Calculated properties

With HSE06, we obtain for substitutional Zn on the In site (Zn(In)) (site 1 of 5) in Ba2AgIn7 (space group C222) (1 out of 21) a density of states within about 0.4 eV of the Fermi energy of 0.339 states/eV per atom.

Calculations on the BaMnAs2O8(110) surface (space group C2/m) (thickness t = 8.9 Å) with PBEsol (remark: not the ground state) yield a magnetic moment per atom of 0.25 μB per atom.

With HSE06, we obtain for substitutional Cu on the Co site (Cu(Co)) in CoPtNi2 (space group I4/mmm) (1 out of 8) (remark: doubtful: the cell isn't fully relaxed) a density of states within about 0.4 eV of the Fermi energy of 0.326 states/eV per atom, a DOS spin polarization near EF of -43.16 %, a total spin magnetic moment of the cell of 33.44 μB and a largest on-site spin moment of 2.397 μB.

Calculations on the TiAl8(001) surface (space group I4/mmm) (thickness t = 7.8 Å) with r2SCAN yield a work function Φ of 4.30 eV.

With PBEsol, we obtain for substitutional Zn on the Co site (Zn(Co)) in Heusler FeCo2Ga (Zn doping level: 25%) a length of lattice vector a of 5.713 Å, an avg. dopant–NN distance (8 neighbors) of 2.506 Å and a relative variation of the volume per atom of 4.094 %.

Calculations on substitutional Cd on the Au site (Cd(Au)) in Ba2AuZn3 (space group Fmmm) (1 out of 4) with HSE06 yield a substitutional energy of 0.83 eV.

With SevenNet-0 (machine-learned potential), we obtain for the Sc3RhAl3Sn2(10-10) surface (space group P-62m) (thickness t = 12.0 Å) a specific surface energy of 0.98 J/m^2.

With HSE06, we obtain for the KAsF6(001) surface (space group C2/m) (thickness t = 8.4 Å) a ⟨dNN⟩ of 1.854 Å, a height difference between the highest and lowest nuclei in the film of 6.308 Å and a shortest interatomic distance d_min of 1.717 Å.